DFT results

formula & symmetry & method & calculated excess of the least direct gap over the band gap by DD-RSH-CAM [eV] \\
\hline
LiSi2N3 & Cmc2_1 & DD-RSH-CAM & 0.47 \\
monoclinic Cu2SiS3 & Cc & DD-RSH-CAM with spin-orbit coupling & 0.00 \\
NbTaO5 & Pnma & DD-RSH-CAM with spin-orbit coupling & 0.00 \\
defect chalcopyrite cadmium indium telluride & I-4 & DD-RSH-CAM with spin-orbit coupling & 0.00 \\
calcite-type gallium borate & - & DD-RSH-CAM with spin-orbit coupling & 0.00 \\
alumotantite (aluminum tantalate) & - & DD-RSH-CAM with spin-orbit coupling & 0.03 \\
GaMg2SbO6 & R3 & DD-RSH-CAM with spin-orbit coupling & 0.18 \\
SnTi2O6 & P-31m & DD-RSH-CAM with spin-orbit coupling & 0.47 \\
BaZn2O3 & Immm & DD-RSH-CAM with spin-orbit coupling & 0.49 \\
pyrochlore lutetium stannate & - & DD-RSH-CAM with spin-orbit coupling & 0.00 \\
delafossite CuGaO2 & R-3m & DD-RSH-CAM with spin-orbit coupling & 1.86 \\
Cs2Se5 & P2_12_12_1 & DD-RSH-CAM with spin-orbit coupling & 0.02 \\
Al2ZnGeN4 & I-42m & DD-RSH-CAM with spin-orbit coupling & 0.00 \\
lambda-lanthanum borate & - & DD-RSH-CAM with spin-orbit coupling & 0.00 \\
CdGeAsP & I2_12_12_1 & DD-RSH-CAM with spin-orbit coupling & 0.00 \\
perovskite potassium tantalate & - & DD-RSH-CAM with spin-orbit coupling & 0.62 \\